Simulation summary

Crystal; Symmetry; Method; Cell parameter a [Å]; Unit cell dimension c [Å]
TiPd4; No. 87; r2SCAN meta-GGA; 6.226; 3.845